Simulation summary

Formula & Space group & System & Functional & Remark & ΔE$_f$ [eV] \\
\hline
OScY$_3$ & Pm$\bar{3}$m & neutral scandium self-interstitial, supercell size: 35 atoms, reference: pure elements & DFT-r2SCAN & - & 3.24 \\
F$_2$MnSr$_2$Te$_2$ & P$\bar{4}$m2 & neutral strontium vacancy, supercell size: 28 atoms, reference: pure elements & DFT-r2SCAN & - & 5.99 \\
Al$_2$O$_6$Zn$_3$ & R3m & neutral zinc vacancy (site 1 of 3), supercell size: 44 atoms, reference: pure elements & DFT-r2SCAN & - & 6.08 \\
Ag$_4$Pd$_5$ & I4/mmm & neutral palladium vacancy (next to 6 Ag and 6 Pd), 27-atom simulation cell, Ag-rich chemical potentials & r2SCAN+rVV10 & - & 1.27 \\
Al$_7$CuNiPt$_3$ & Amm2 & neutral platinum vacancy (next to 7 Al and 1 Ni), supercell size: 24 atoms, reference: pure elements & optB88-vdW & doubtful: it includes the strain energy of another functional's geometry & 3.33 \\
AuCa$_2$Ga & Fm$\bar{3}$m & neutral interstitial helium atom, supercell size: 32 atoms, reference: pure elements & PET-MAD-S 1.6 (machine-learned potential) & - & 1.62 \\
Ag$_5$Sr & F$\bar{4}$3m & neutral silver vacancy (16-fold site), 24-atom simulation cell, Ag-rich chemical potentials & N12 & doubtful: it includes the strain energy of another functional's geometry & 0.88 \\
CaMg$_4$Rh & Pmma & neutral calcium vacancy, supercell size: 48 atoms, reference: pure elements & DFT-r2SCAN & - & 2.24 \\
MnNi$_2$Zn & Fm$\bar{3}$m & neutral zinc vacancy, supercell size: 32 atoms, reference: pure elements & PET-OMat-S (machine-learned potential) & - & 2.13 \\
Zr5TiN6 & P-3m1 & neutral Ti-on-Zr antisite (site 1 of 3), 36-atom cell, from the pure elements & mBEEF & doubtful: it includes the strain energy of another functional's geometry & 0.39 \\
GaPd$_9$Sn$_2$ & I4mm & neutral gallium antisite on the tin site (site 2 of 2), supercell size: 24 atoms, reference: pure elements & N12 & doubtful: it includes the strain energy of another functional's geometry & 0.12 \\
NbRhCu4 & F-43m & neutral Nb-on-Rh antisite, 24-atom cell, from the pure elements & DFT-r2SCAN & - & 1.56 \\
N$_3$Y$_2$Zr$_2$ & P$\bar{1}$ & neutral zirconium antisite on the yttrium site, supercell size: 35 atoms, reference: pure elements & DFT-PBEsol & - & -0.11 \\
CHf$_3$N$_5$Zr$_3$ & Pmm2 & neutral nitrogen vacancy (site 5 of 5), supercell size: 24 atoms, reference: pure elements & optB88-vdW & doubtful: it includes the strain energy of another functional's geometry & 3.85 \\
NbV2Ga2 & P4/mbm & neutral Nb-on-V antisite, 30-atom cell, from the pure elements & DFT-HSE06 & doubtful: it includes the strain energy of another functional's geometry & -0.36 \\
AgCd$_3$PS$_6$ & Cc & neutral interstitial lithium atom, supercell size: 44 atoms, reference: pure elements & WC & doubtful: it includes the strain energy of another functional's geometry & -0.85 \\